DFT results

AlGaCu2S4 (space group I-42m, tetragonal), point defect Br_S, substituted fraction x = 1/16 by r²SCAN → a-axis length 5.330 Å, c 10.70 Å, mean dopant-site bond length (CN = 4) 2.689 Å, relative change in volume per atom 3.081 %